[r2SCAN meta-GGA] orthorhombic CaMg2Te3 (Pnma, No. 62): volume = 33 Å³ per atom
[r2SCAN meta-GGA] tetragonal CsLi2As (I41/amd, No. 141): volume = 37 Å³ per atom